Q: What does r2SCAN0 give for Hg substituting for Zn in stannite Cu2ZnSiTe4 (space group I-42m) (1 in 4)?
A: The theoretical widest band gap in the vicinity of the Fermi level is 1.804 eV and the theoretical energy gap between occupied and unoccupied states is 1.804 eV.
When undoped Cu2ZnSiTe4 (tetragonal, I-42m) is measured, the band gap is 1.47 eV.

Q: What does PBEsol give for a (110) film of WCr3 (about 8 Å thick)?
A: The density of states N(E) averaged over approximately E_F ± 0.2 eV is 1.024 states/eV per atom.

Q: What does mBEEF give for Li₄SnO₄ (space group Cmcm)?
A: The directionally averaged hole effective mass (harmonic mean) is 1.740 mₑ.

Q: What does PET-OMat-S (machine-learned potential) give for a neutral phosphorus antisite on the arsenic site (P_{As}) in Ga₂Al₂P₃As (space group C2) (32-atom cell, from the pure elements)?
A: The defect formation enthalpy ΔH_f is -0.24 eV.

Q: What does rVV10 give for a sheet of La₂SnI₂ (space group P3̄m1) (2 layers)?
A: The theoretical minimum vertical band gap is 0.318 eV.

Q: What does r2SCAN-L give for the (010) surface plane of V₄Rh (space group C2/m) (8.3 Å film)?
A: The work function is 4.48 eV.

Task: estimate the r2SCAN result for the (110) surface plane of Ca₃Pt₄Ga₂ (space group C2/m) (7.8 Å film).
Answer: avg. NN distance r_NN 2.640 Å, slab thickness d between the centres of the outermost atoms 6.803 Å and separation of the closest pair of atoms 2.468 Å

Q: What does HSE06 give for Cr₂Fe (space group Fmmm)?
A: The theoretical band gap is 0.00 eV.

Q: What does r2SCAN give for ZnCdHg₄Se₂Te₄ (space group C2)?
A: The conduction-band effective mass is 0.36 mₑ.

Task: estimate the LDA result for the (110) surface plane of Ru₃Pt₅ (space group P4/mmm) (7.7 Å film) (remark: doubtful).
Answer: density of states N(E) averaged over approximately E_F ± 0.2 eV 1.430 states/eV per atom

Q: What does r2SCAN give for the neutral platinum vacancy (Vac_{Pt}) in VRuCoPt (space group Pmmm) (32-atom cell)?
A: The density of states N(E) averaged over approximately E_F ± 0.4 eV is 0.837 states/eV per atom.

Q: What does HSE06 give for the (101̄0) surface plane of Cd₂ZnS₃ (space group P6₃mc) (10.4 Å film)?
A: The avg. NN distance r_NN is 2.407 Å, the slab thickness d between the centres of the outermost atoms is 8.981 Å and the separation of the closest pair of atoms is 2.221 Å.

Task: estimate the LDA result for cobalt-site copper (Cu_{Co}) in V₆RuCo (space group Pm3̄) (1 in 4) (remark: doubtful: it includes the strain energy of another functional's geometry).
Answer: energy of substitution 0.99 eV

Task: estimate the SevenNet-l3i5 (machine-learned potential) result for the neutral hydrogen vacancy (V_{H}) in Ba₂OsH₆ (space group Fm3̄m) (36-atom cell, from the pure elements).
Answer: defect formation enthalpy ΔH_f 1.08 eV

Q: What does vdW-DF2 give for cobalt-site gold (Au_{Co}) in cubic Laves phase TiCo₂ (1 in 16)?
A: The density of states N(E) averaged over approximately E_F ± 0.4 eV is 1.415 states/eV per atom, the spin polarisation in the vicinity of the Fermi level is -0.46 % and the maximum local spin moment is 0.014 μB.

Task: estimate the r2SCAN+rVV10 result for a sheet of GeSiS₃ (space group P2₁/c) (1 layer).
Answer: electron affinity χ 3.31 eV

Task: estimate the HSE06 result for Ir₅Au (space group P2/m).
Answer: density of states N(E) averaged over approximately E_F ± 0.4 eV 0.864 states/eV per atom

Task: estimate the optB86b-vdW result for Cd4S3Te (space group P-4m2).
Answer: theoretical widest band gap in the vicinity of the Fermi level 0.458 eV and theoretical energy gap between occupied and unoccupied states 0.458 eV

Task: estimate the PBEsol+DMFT result for AgCuFe2O4 (space group P-6m2).
Answer: largest paramagnetic-state d-shell local moment at long times 4.734 μB and largest instantaneous d-electron local moment 4.759 μB

Q: What does optB86b-vdW give for a neutral cobalt antisite on the nickel site (Co_{Ni}) in NiCo₂Te₄ (space group I4₁/amd) (28-atom cell, from the pure elements) (remark: doubtful: it includes the strain energy of another functional's geometry)?
A: The defect formation enthalpy ΔH_f is 0.52 eV.

Task: estimate the vdW-DF-cx result for silver-site copper (Cu_{Ag}) in AgFeS₂ (space group I4̄2d) (1 in 16).
Answer: net spin magnetic moment per cell 0.000 μB and maximum local spin moment 3.186 μB

Q: What does HSE06 give for Se substituting for Cu in delafossite LaCuO2 (space group R-3m) (1 in 8)?
A: The theoretical widest band gap in the vicinity of the Fermi level is 2.865 eV, the theoretical energy gap between occupied and unoccupied states is 0.000 eV and the net spin magnetic moment per cell is 1 μB.

Task: estimate the EAM (force field) result for Ag₄Cu₃Al (space group R3m) (remark: without LO-TO splitting).
Answer: highest Γ-point phonon frequency 270 1/cm

Q: What does PBEsol give for the (100) surface plane of HgGeSe (space group P2₁/m) (15.7 Å film)?
A: The theoretical band gap is 0.00 eV.